compound & symmetry & case & theory & remark & result \\
\hline
bare (0001)-oriented ruthenium surface & - & Cl atom (in Cl3OW; bonded to W) of reacted WOCl4 (split into Cl3OW (on Ru) and Cl (on Ru)), surface coverage 0.99 nm⁻² & r²SCAN+rVV10 & other products may be lower & chlorine–tungsten bond length 2.29 Å; height h above the top non-H atom of the adsorbate-free slab 3.8 Å \\
nickel & Fm-3m & cadmium as a solute on the (111) face, top-layer Cd_Ni substitution midway between A steps, unreconstructed (557) vicinal with 12.0 Å wide terraces, 1 Cd per 7.3 Å of step & DFT (PBEsol) & - & Cd site moment, m(Cd) 0.0 Bohr magnetons \\
Si2N2O & Cmc21 & Al on Si's site next to a vacancy of N, charge -1, spin 1/2, about C1 symmetry, nucleus: Si with 1 O at 1.63 Å and 3 N at 1.70 to 1.72 Å, 5.81 Å from the atom with the most spin & r²SCAN on HSE06 geometries & the isotropic part lacks core polarization & ²⁹Si isotropic hyperfine coupling constant -27.1 MHz; axial component b of the ²⁹Si hyperfine tensor (A∥ = a + 2b) -2.16 MHz \\
H-terminated GaN(0001) apart from the reaction site & - & reaction Al(CH3)3(g) + NH2* → NH(Al(CH3)2)* + CH4(g) (exchange with a surface group; the two bonds swap partners) at a surface Ga atom, fractional H surface coverage 0.75, Ga-H at a neighbouring site, slab supercell with 1.05 nm² surface area per side & r²SCAN+rVV10 & not checked against measurements; other bonds change too; the surface rearranged as it relaxed & ΔE_rxn from the separated reactants to the separated products -1.90 eV; E(adsorbed products) − E(separated reactants), before desorption -2.02 eV; energy needed to release the adsorbed product into the gas phase 0.12 eV \\
amorphous InGaZnO4 of low density (4.75 g/cm³) & - & O atom (bonded to 2 In and 1 Ga; 3.42 Å from the defect) at an O vacancy holding one H (charge -1; as H on metal; the missing O was bonded to 2 In, 1 Ga and 1 Zn; nearest metals Ga at 1.7 Å, Zn at 2.6 Å, In at 2.6 Å, In at 3.0 Å and Zn at 3.4 Å) & r2SCAN meta-GGA & not checked against measurements; a learned potential made the glass; it may ionize in a larger cell; metals trap two of the electrons, and in HSE06 such forms are almost never as stable as charge +1; includes a lasting rearrangement of the glass; without the cell's charged background, about 0.2 eV higher per unit of positive charge; with the core hole its sign may differ & initial-state ΔBE(O 1s) vs. the O mean in the defect-free film -0.09 eV; ΔEB(O 1s, initial state) with respect to the same site in the defect-free cell -0.41 eV \\
polar orthorhombic (space group No. 29) HfO2 with Sn on 6.25% of cation sites and uncompensated V_O on 3.12% of the O sublattice & - & stress-free, one Hf30Sn2O62 SQS, homogeneous ferroelectric reversal, oxygen shifting across the cation planes via the Pbcm phase & DFT-LDA & not checked against measurements & polarization switching barrier 137.6 meV per formula unit; total energy change on polarization reversal with the dopant configuration frozen -0.1 meV per formula unit; c-axis spontaneous polarization, half the polarization change on switching 65.9 μC cm⁻² \\
monoclinic hafnium oxide & P21/c & vacancy-F pair (VO–FO), O sites: CN = 4 to Hf, d_avg = 2.20 Å, and CN = 3 to Hf, d_avg = 2.08 Å, M = 0 μB (q = +1), 1 μB (q = 0) & r2SCAN meta-GGA & the host also self-traps holes; such values missed their lab check & PL FWHM (0 K, hole capture, initial charge 0) 0.46 eV \\
amorphous Al2O3 with 7.2×10¹⁴ OH/cm² & - & reaction [C6H5S]* + MoO2Cl2 → Cl* + [C6H5S]MoO2Cl at a full inhibitor layer of benzenethiol (bound by PhSH + OH* → C6H5S* + H2O; 2.7 per nm²), less one molecule per cell,, surface cell area 1.11 nm² & rev-vdW-DF2//r²SCAN+rVV10 & not checked against measurements; one patch of a glass that a learned potential made; the slab has a lower form & reaction energy from the separated reactants to the adsorbed products -0.94 eV; ΔE_rxn (separated reactants → separated products) -0.24 eV \\
gas-phase dissociation TeMe(SiH3)⁺ → TeMe⁺ + SiH3 & - & - & ωB97M-V//ωB97X-D3(BJ) & not checked against measurements & dissociation energy (T = 0 K) 2.97 eV \\
glassy Zr2Al2O7 & - & reaction Al-O + NH3 → Al-NH2 + H-O of one molecule with one Al-O bond, attack at Al with 6 O nearest neighbors, breaking a typical 1.85 Å bond to O, which has 2 Al and 1 Zr neighbors and bond angles of 111° and 114° with that bond & transition-state theory on r²SCAN+rVV10 & not checked against measurements; a learned potential made the glass; other bonds change too; may be several orders of magnitude too high; the search is unsure in glasses with a metal; the attacked bond doesn't fully break; no tunnelling or back reaction & log10(k/s⁻¹) at 25 °C, with the molecule already next to the bond 9.4; log₁₀ of the pseudo-first-order rate constant per bond in s⁻¹, in equilibrium with gas at 1 bar and 25 °C -38.1 \\
the reaction Si2Cl6* → 2 SiCl3* on Co/Si-terminated CoSi(100) & - & - & r²SCAN+rVV10//rev-vdW-DF2 & not checked against measurements; the slab's lower magnetic state isn't used & surface reaction energy ΔE, each adsorbate in its own cell -1.23 eV \\
the gas-phase dissociative electron attachment e⁻ + Ta(NtBu)Cl → TaCl + NtBu⁻ & - & - & PBE0-D3(BJ)//ωB97X-D3(BJ) & not checked against measurements; includes a large, rough spin-orbit shift; a ground state's spin is unsure & minimum energy thermochemically required for the reaction at 0 K 5.77 eV \\
α-cristobalite SiO2(101) with 4.9 Q³ silanols/nm² & - & surface O atom (bonded to H and Si, and to Al of the adsorbate; 0.1 Å above the adsorbate-free surface's top heavy atom) beside intact adsorbed AlMe3, surface coverage 0.61 nm⁻² & PBEsol ΔSCF on r²SCAN+rVV10 geometries & its lab check passed, but had no case like this & O 1s BE (vs. E_vac of the adsorbate-free surface, one-point calibration to experiment) 539.39 eV; ΔBE(O 1s) vs. the substrate peak 1.45 eV \\
ZrTiAs & I4/mmm & r2SCAN structure & r2SCAN meta-GGA & - & a-axis ρ₀λ figure of merit in the constant-mean-free-path approximation 13.1 ×10⁻¹⁶ Ω m²; resistivity–mean free path product for transport along c, constant-λ approximation 54.1 ×10⁻¹⁶ Ω m²; ρλ product (constant mean free path, from the direction-averaged conductivity) 17.6 ×10⁻¹⁶ Ω m² \\
amorphous ternary oxide containing indium and gallium in a mole ratio of 1 to 2 & - & O atom (bonded to 2 In and 1 Ga; 2.69 Å from the defect) at an O vacancy holding one H (charge +1; as H on metal; the missing O was bonded to 2 In and 1 Ga; nearest metals Ga at 1.9 Å, In at 2.2 Å, In at 2.4 Å, Ga at 3.0 Å and Ga at 3.4 Å) & LAK on r²SCAN geometries & such values missed their lab check; a learned potential made the glass & ¹⁷O QCC (C_Q) 5.92 MHz \\
β-silicon nitride & P63/m & S substitutional on N (SN), N 2c site on the threefold axis, +1 charge state, free-carrier scattering neglected, defect concentration 1 × 10²⁰ cm⁻³ & HSE06 (partly with r²SCAN force constants) + T-matrix and Boltzmann transport & the same calculation in r2SCAN missed its lab check on dopants that give free carriers; the defect's scattering is probably a little low; this method makes the pure crystal's conductivity far too high & average phonon-defect scattering rate at 2 THz 0.23 ns⁻¹; average phonon-defect scattering rate at 3 THz 3.1 ns⁻¹; average phonon-defect scattering rate at 4 THz 7.9 ns⁻¹; average phonon-defect scattering rate at 6 THz 180 ns⁻¹; average phonon-defect scattering rate at 8 THz 98 ns⁻¹; average phonon-defect scattering rate at 12 THz 76 ns⁻¹ \\
polar orthorhombic HfO2 (space group 29) with cation-site Er at 6.25% and compensating O vacancies on 1.56% of the O sublattice & - & (001) film with εxx = εyy = 0% in the film plane, one quasirandom Hf30Er2O63 supercell, monodomain, index 1 for the long axis, index 3 for the polarization direction relative to fluorite & r²SCAN+rVV10 & - & frozen-ion piezoelectric constant e33 0.58 C m⁻²; internal-strain term of e33 -1.91 C m⁻²; frozen-ion elastic constant C33 444 GPa \\
Pt (single atom) / free-standing pristine 1L 1T-PtSe2 & - & - & RPBE on r²SCAN+rVV10 geometries & the same calculation in r2SCAN+rVV10 missed its lab check; a lower state that displaces an atom of the sheet isn't counted & adsorption energy at the most stable site, relative to the isolated atom (positive = bound) 2.58 eV \\
an adatom of Hf on free-standing monolayer 2H-WSe2 & - & - & rev-vdW-DF2 & the same atoms are lower as another defect; such values missed their lab check & (+/0) donor level above the valence band 0.85 eV; (+/0) donor level below the conduction band 0.75 eV; position of the +1/0 defect transition level relative to E_vac -4.47 eV; (0/-) acceptor level above the valence band 1.74 eV; (0/-) acceptor level below the conduction band -0.14 eV; position of the 0/-1 defect transition level relative to E_vac -3.58 eV \\
In-Ga-Zn oxide (amorphous, 1:1:4 metal atomic ratio) & - & O atom (bonded to 1 In, 1 Ga and 1 Zn; 1.59 Å from the defect) at interstitial H (charge +1; as a hydroxyl; nearest metals Zn at 2.5 Å, In at 2.6 Å, Ga at 2.7 Å, In at 2.8 Å and Zn at 2.9 Å) & r2SCAN meta-GGA & not checked against measurements; a learned potential made the glass; without the cell's charged background, about 0.2 eV higher per unit of positive charge; with the core hole its sign may differ & initial-state ΔBE(O 1s) vs. the O mean in the defect-free film -0.34 eV; ΔEB(O 1s, initial state) with respect to the same site in the defect-free cell 0.10 eV \\
B11 ZrAg & P4/nmm & - & r²SCAN + Boltzmann transport with electron-phonon scattering & this method missed its lab check & ρa(295 K), phonon-limited 15.1 μΩ·cm; electrical resistivity due to phonon scattering at 295 K, current along c 17.7 μΩ·cm; resistivity due to phonon scattering at T = 295 K (1/σ_avg, with σ averaged over directions) 15.9 μΩ·cm; carrier mean free path of the electrons at 295 K, as the ρλ product over the electron-phonon resistivity 8.47 nm \\
RuSi & Pm-3m & C trapped at a vacancy of Ru, C next to 2 Si and 3 Ru, including the vacancy's formation, C taken from diamond, removed Ru referred to the pure element & r2SCAN meta-GGA & not checked against measurements & solution energy E_sol excluding zero-point energy 4.49 eV \\
Si(100) 2×1 with both atoms of every dimer bearing one H & - & etch step (*Si)2(*SiH)SiH + HF(g) + HF(g) → (*Si)2(*SiH)SiF + HF(g) + H2(g) (HF replacing H, with a second HF as the proton's relay), 1.18 nm² supercell & r²SCAN+rVV10 & - & zero-point correction to the activation barrier from the adsorbed state -0.11 eV; zero-point energy correction to the transition-state energy, relative to the separated reactants 0.01 eV; zero-point correction to the joint adsorption energy of both molecules before they react 0.12 eV; zero-point contribution to the reaction energy with reactants and products both at infinite separation -0.12 eV \\
non-crystalline HfO2 confined between the (001) faces of two TaN electrodes & - & O atom (bonded to 4 Hf at 2.12 to 2.29 Å; 4.1 Å into the amorphous HfO2 from the electrode's outer plane) in a stack & LAK ΔSCF on r²SCAN geometries & atoms' shifts narrowly missed their lab check; one small model of the interface; the shift's zero is unsure by a few tenths of an eV & ΔBE(O 1s) vs. the mean in amorphous HfO2 at 3–5.5 Å from the metal 0.20 eV \\